Calculated properties

KN8Si4TaW in Pmc21, orthorhombic was studied in r2SCAN, where its ΔH_f equals -1.15 eV per atom.
Within r2SCAN, the (10-10) surface of Sc2GeN in P63/mmc is found to have a surface energy per unit area of 1.26 J/m2.